Calculated properties

* ZnInAgGeTe₄ (space group I4̄, tetragonal): DFT-r2SCAN energy of formation -0.24 eV per atom
* AlCr₂HfC₂ (space group P6₃/mmc, hexagonal): AM05 (remark: doubtful: it includes the strain energy of another functional's geometry) energy of formation -0.31 eV per atom
* Ni2Mo2Si3Ge (space group P4mm): WC energy of formation -0.19 eV per atom
* IrUGe₂ (space group Immm, orthorhombic): DFT-r2SCAN (remark: doubtful) energy of formation -0.63 eV per atom
* ZrTaHf (space group Imma, orthorhombic): PET-MAD-S 1.6 (machine-learned potential) energy of formation 0.20 eV per atom
* CaGaP2O8 (space group C2/m): AM05 (remark: doubtful: it includes the strain energy of another functional's geometry) energy of formation -2.19 eV per atom
* ScLa₅As₆ (space group C2/m, monoclinic): PET-OMAD-S (machine-learned potential) energy of formation -1.36 eV per atom
* Pb2In2O5 (space group Immm): SevenNet-l3i5 (machine-learned potential) energy of formation -0.96 eV per atom
* Au₁₁Mn₃ (space group C2/m, monoclinic): SevenNet-l3i5 (machine-learned potential) energy of formation -0.07 eV per atom
* MgZnSe2 (space group R3m): SevenNet-0 (machine-learned potential) energy of formation -0.98 eV per atom
* Pb₂In₆Ba (space group P4/mmm, tetragonal): AM05 (remark: doubtful: it includes the strain energy of another functional's geometry) energy of formation -0.12 eV per atom
* SrReF6 (space group R-3m): DFT-HSE06 energy of formation -2.95 eV per atom
* C₄H₆O₄ (space group P2₁/c, monoclinic): rVV10 energy of formation -0.63 eV per atom
* Co7Ni2Cu (space group P3m1): DFT-PBEsol energy of formation 0.02 eV per atom
* Co₅Ge₃ (space group Cmmm, orthorhombic): GAM (remark: doubtful: it includes the strain energy of another functional's geometry) energy of formation -0.24 eV per atom
* Mo₂TiSiN₂ (space group P4mm, tetragonal): AM05 (remark: doubtful: it includes the strain energy of another functional's geometry) energy of formation -0.33 eV per atom
* Pt₃PdGeSi₃ (space group R3m, rhombohedral): r2SCAN-L energy of formation -0.35 eV per atom
* CuNaSe (space group P6₃/mmc, hexagonal): DFT-HSE06 energy of formation -0.79 eV per atom
* HgGe₂SnS₄ (space group Cmmm, orthorhombic): PET-MAD-S 1.6 (machine-learned potential) energy of formation -0.21 eV per atom
* Sn₂InAu₄Ag (space group Pmm2, orthorhombic): DFT-r2SCAN (remark: doubtful: it relaxed to a cell whose proportions differ from the given one's by over 8%) energy of formation -0.01 eV per atom
* Ni₆CrTi (space group Pmm2, orthorhombic): DFT-r2SCAN energy of formation -0.18 eV per atom
* wurtzite magnesium sulphide (space group P6₃mc, hexagonal): RPA@r2SCAN (remark: doubtful: it includes the strain energy of another functional's geometry) energy of formation -1.79 eV per atom [measured: MgS (Fm-3m): formation enthalpy = -346 kJ/mol (298.15 K)]
* NiCo₄Ir₃ (space group P4mm, tetragonal): DFT-PBEsol energy of formation 0.05 eV per atom
* Ba6AlSnSb (space group P-6): r2SCAN-L (remark: doubtful: it includes the strain energy of another functional's geometry) energy of formation -0.64 eV per atom